cubic Y2O3 [Ia-3], Cu atom occupying an Y lattice site (CuY), charge +2, spin 1, on the Y site with 6 O at a mean 2.28 Å, about C1 symmetry, nucleus: O with 1 Cu at 1.90 Å and 3 Y at 2.30 to 2.51 Å, 2.94 Å from the atom with the most spin / HSE06 (remark: a lower, rearranged state exists) / net p spin on the atom (in its PAW sphere): 0.031 electrons
wurtzite AlN, Sb atom occupying a N lattice site (SbN), charge -1, spin 1/2, about Cs symmetry, nucleus: N with 4 Al at 1.86 to 1.92 Å, 1.92 Å from the atom with the most spin, mean of 2 alike / HSE06 / net p spin on the atom (in its PAW sphere): 0.027 electrons
beta-Ga2O3 [C2/m], Al on Ga's site next to Fe on Ga's site, charge 0, spin 5/2, on the Ga site with 6 O at a mean 2.00 Å and the Ga site with 6 O at a mean 2.00 Å, about C1 symmetry, nucleus: O with 2 Ga at 1.83 to 1.95 Å and 1 Fe at 1.96 Å, 1.96 Å from the atom with the most spin / HSE06 / net p spin on the atom (in its PAW sphere): 0.106 electrons
monoclinic ZrO2 [P21/c], Nb on Zr's site next to Si on Zr's site, charge -1, spin 1, about C1 symmetry, nucleus: O with 3 Zr at 2.13 to 2.25 Å and 1 Nb at 2.21 Å, 2.21 Å from the atom with the most spin / HSE06 / net p spin on the atom (in its PAW sphere): 0.007 electrons
BN [F-43m], Mg on B's site next to Mg on B's site, charge 0, spin 1, about C2v symmetry, nucleus: N with 4 B at 1.53 to 1.58 Å, 4.83 Å from the atom with the most spin, mean of 2 alike / HSE06 (remark: probably depends on the cell's size) / net p spin on the atom (in its PAW sphere): 0.051 electrons
rutile GeO2 [P42/mnm], Fe on Ge's site, charge +1, spin 3/2, about D2h symmetry, nucleus: O with 1 Fe at 1.88 Å and 2 Ge at 1.91 Å, 1.88 Å from the atom with the most spin, mean of 2 alike / HSE06 / net p spin on the atom (in its PAW sphere): -0.021 electrons
hexagonal La2O3, Zn atom occupying a La lattice site (ZnLa), charge +1, spin 1, about Cs symmetry, nucleus: O with 1 Zn at 2.00 Å and 3 La at 2.45 to 2.63 Å, 3.1 Å from the atom with the most spin / HSE06 (remark: a lower, rearranged state exists) / net p spin on the atom (in its PAW sphere): 0.064 electrons
Hf1 O4 Zr1 [Pc], Co atom occupying a Hf lattice site (CoHf), polar orthorhombic phase, Hf and Zr in alternate (001) planes, charge -2, spin 3/2, about C1 symmetry, nucleus: O with 2 Zr at 2.11 to 2.21 Å, 1 Co at 2.14 Å and 1 Hf at 2.19 Å, 2.14 Å from the atom with the most spin / HSE06 / net p spin on the atom (in its PAW sphere): 0.021 electrons